DFT results

PBEsol predicts that CaCo$_{2}$B$_{2}$O (space group I4/mmm) has a theoretical E$_{g}$ of 0.00 eV.
DSH gives KAuO$_{2}$ (space group Cmcm) (under biaxial strain of +1.5% in the (001) plane) a theoretical E$_{g}$ of 5.27 eV.
rVV10 gives HfSnS$_{4}$ (space group P$\bar{3}$m1) (2/2 superlattice) a theoretical E$_{g}$ of 0.94 eV.
PBEsol gives Co$_{2}$IrAl$_{3}$ (space group P4/mmm) a net spin moment of 0.04 μ_B/atom.